First-principles data

Task: estimate the DFT (PBE) result for Ge1 Si1 (P3m1, #156).
Answer: lattice constant a 3.971 angstrom and lattice parameter c 9.706 angstrom

Q: What does DFT (PBE) give for HfTaPd2Si4 (Pm) (under -1% of biaxial strain in the (100) plane (on the ordered crystal's own axes))?
A: The lattice constant a is 4.948 angstrom, the cell parameter along the b axis is 3.578 angstrom and the lattice parameter c is 7.188 angstrom.

Q: What does DFT (PBEsol) give for Si9 Sn1 (I-4m2, #119)?
A: The lattice constant a is 3.916 angstrom and the lattice parameter c is 27.82 angstrom.

Task: estimate the r2SCAN meta-GGA result for Pb-site Bi (Bi(Pb)) in Ge1 Pb1 (F-43m, #216) (25% Bi).
Answer: lattice constant a 6.408 angstrom, mean dopant–neighbour distance over the 4 closest atoms 2.808 angstrom and volume change per atom 3.005 %

Q: What does DFT (PBE) give for F substituting for O in hexagonal LiO (P63/mmc) (1 in 16)?
A: The lattice constant a is 3.137 angstrom, the lattice parameter c is 7.961 angstrom, the avg. dopant–NN distance is 1.968 angstrom and the volume change per atom is 2.235 %.

Q: What does DFT (PBEsol) give for Mo-site Hf (Hf(Mo)) (site 2 of 3) in C4 Mo3 Si2 Ti3 (P3m1, #156) (16.7% Hf)?
A: The lattice constant a is 3.067 angstrom, the lattice parameter c is 17.50 angstrom, the mean dopant–neighbour distance over the 3 closest atoms is 2.193 angstrom and the volume change per atom is 1.806 %.

Q: What does DFT (PBEsol) give for Cd1 Hg1 Te2 (R3m, #160)?
A: The lattice constant a is 4.603 angstrom, the lattice parameter c is 22.50 angstrom, the mass per unit volume is 6.855 g/cm³, the mean distance to the closest neighbouring atom is 2.815 angstrom and the minimum atomic pair distance r_min is 2.813 angstrom.

Task: estimate the DFT (PBEsol) result for Ag substituting for Zn in ZnSiN2 (P3m1) (25% Ag).
Answer: lattice constant a 3.026 angstrom, lattice parameter c 5.398 angstrom, mean dopant–neighbour distance over the 4 closest atoms 2.133 angstrom and volume change per atom 2.362 %